* Ga2AlRhO6 (P21/m), carriers: electrons: HSE electron mass in HSE06, in the lightest direction 0.66 mₑ, assured density-of-states mass of the electrons in HSE06 2.80 mₑ, complexity factor of the electrons in HSE06 4.6, assured complexity factor of the electrons in HSE06 4.6, least vertical distance from the electrons' band to the next, near its edge, in HSE06 0.04 eV, least vertical distance from the electrons' band to the next, near its edge, in HSE06, up to 5 eV 0.04 eV
* BaMg3Ga2Ge2O10Cl2 (C2), carriers: electrons: HSE electron mass in HSE06, in the lightest direction 0.36 mₑ, electron mass in HSE06, in the heaviest direction 0.41 mₑ, assured density-of-states mass of the electrons in HSE06 0.37 mₑ, complexity factor of the electrons in HSE06 1, assured complexity factor of the electrons in HSE06 1, least vertical distance from the electrons' band to the next, near its edge, in HSE06 1.43 eV
* Ba2As2O7 (C2/c), carriers: electrons: HSE electron mass in HSE06, in the lightest direction 0.39 mₑ, electron mass in HSE06, in the heaviest direction 0.53 mₑ, assured density-of-states mass of the electrons in HSE06 0.46 mₑ, complexity factor of the electrons in HSE06 1, assured complexity factor of the electrons in HSE06 1, least vertical distance from the electrons' band to the next, near its edge, in HSE06 1.15 eV